Task: estimate the r²SCAN ΔSCF on r²SCAN+rVV10 geometries result for a surface Hf atom (bonded to 3 O and 4 F, and to S of the adsorbate; 2.1 Å below the adsorbate-free surface's top heavy atom) beside intact adsorbed H2S on fluorinated monoclinic HfO2(-111), with 18.3 F per nm² (coverage 0.76 per nm²) (remark: its lab check passed, but had no case like this; the surface is metastable, as it has a lower form; a bond of the surface opens; less sure for a transition metal in a compound).
Answer: Hf 4f7/2 BE shift from the substrate signal 0.95 eV, Hf 4f7/2 XPS shift due to initial-state effects, measured from the substrate's own peak 0.79 eV and relaxation contribution to the Hf 4f7/2 chemical shift with respect to the substrate peak 0.16 eV